Computed values

Fᵢ in ordered Cd₀.₅Zn₀.₅Te (space group I4̄2d) was studied in r2SCAN+rVV10 (remark: may include the filling of a band), where its binding energy (BE) of one additional F atom equals 1.99 eV.